TaW₆ intermetallic [I4/mmm, No. 139] / DFT-r2SCAN / density of states within about 0.4 eV of the Fermi level 0.362 states/eV per atom
ordered Hf₀.₅Ti₀.₅O₂(100) surface [I-4m2, No. 119], 5.8 Å thin film / PBEsol+U / computed smallest direct gap 3.161 eV